Calculated properties

Within r2SCAN+rVV10, amorphous Si48H28C18N6 at 1.951 g/cm³ (remark: a learned potential made the glass; the alloy has partly unmixed; this method failed its lab check; its conductivities tend to be low) is found to have a Allen-Feldman thermal conductivity (100 K) of 0.283 W/(m K), a Allen-Feldman thermal conductivity (150 K) of 0.385 W/(m K), a Allen-Feldman thermal conductivity (200 K) of 0.449 W/(m K), a Allen-Feldman thermal conductivity (250 K) of 0.490 W/(m K), a Allen-Feldman thermal conductivity (400 K) of 0.551 W/(m K) and a Allen-Feldman thermal conductivity (500 K) of 0.569 W/(m K).

amorphous Sb32Ge25Ga13Se30 was studied in r2SCAN+rVV10 (remark: a learned potential made the glass; this method failed its lab check; its conductivities tend to be low), where its Allen-Feldman thermal conductivity (100 K) equals 0.168 W/(m K), its Allen-Feldman thermal conductivity (150 K) equals 0.178 W/(m K), its Allen-Feldman thermal conductivity (200 K) equals 0.182 W/(m K), its Allen-Feldman thermal conductivity (250 K) equals 0.184 W/(m K), its Allen-Feldman thermal conductivity (400 K) equals 0.187 W/(m K) and its Allen-Feldman thermal conductivity (500 K) equals 0.187 W/(m K).

Within r2SCAN+rVV10, amorphous HfZrON (31 at.% Hf, 3.1 at.% Zr, 61.3 at.% O and 4.6 at.% N) (remark: a learned potential made the glass) is found to have a density of 9.25 g/cm³.

Within HSE06, P on O's site in amorphous ZrO2 (mean over sites) (remark: this method failed its lab check; a learned potential made the glass) is found to have a transition level above valence band (+1/0) of 3.99 eV, a transition level below conduction band (+1/0) of 1.22 eV, a transition level above valence band (0/-1) of 2.94 eV, a transition level below conduction band (0/-1) of 2.27 eV, a transition level above valence band (+1/-1) of 3.47 eV and a transition level below conduction band (+1/-1) of 1.74 eV.

Within r2SCAN with HSE06's shift, amorphous Se-Ge-Sb (30 at.% Ge and 21 at.% Sb, balance Se) (remark: a learned potential made the glass) is found to have a refractive index at 1550 nm of 3.877.

amorphous indium tin zinc tungsten oxide (In0.41Sn0.23Zn0.22W0.14O1.715) was studied in r2SCAN+rVV10 (remark: a learned potential made the glass; this method failed its lab check; its conductivities tend to be low), where its Allen-Feldman thermal conductivity at 300 K equals 0.715 W/(m K) and its thermal diffusivity at 300 K equals 0.290 mm²/s.

Within r2SCAN+rVV10, amorphous silicon barium oxide (Si0.74Ba0.26O1.74) (remark: a learned potential made the glass) is found to have a mean Born charge (Ba) of 2.59 e, a mean Born charge (O) of -1.73 e and a mean Born charge (Si) of 3.16 e.

Within r2SCAN+rVV10, amorphous Sn73Zr27 oxide (remark: a learned potential made the glass) is found to have an electronic dielectric constant of 4.22 and a static dielectric constant of 15.7.